At the r2SCAN with HSE06's shift level, a-In2O3–MgO (83.5 mol% In2O3, 16.5 mol% MgO) (remark: a learned potential made the glass) shows a real part of the refractive index at 633 nm of 2.132.